Simulation summary

At the PBEsol ΔSCF on r²SCAN+rVV10 geometries level, a surface Ru atom (bonded to 9 Ru, and to O of the adsorbate; 1.2 Å below the adsorbate-free surface's top heavy atom) beside intact adsorbed SOCl2 on Ru(0001), with a quarter layer of O in hcp hollows (2×2) (coverage 0.99 per nm²) (remark: at best metastable, as a reacted form is lower) shows a BE(Ru 3d5/2) relative to the Fermi edge with single-line experimental calibration of 279.73 eV and a XPS chemical shift of Ru 3d5/2 from the substrate component of -0.26 eV.